Calculated properties

* vacancy on a fourfold site with Ti and Mg neighbors in polar-phase HfO2 for Δμ(O) = −4.5 eV: VASP (HSE06 single points, Freysoldt) first-electron trap depth 2.31 eV, effective correlation energy U 0.758 eV, binding energy 1.98 eV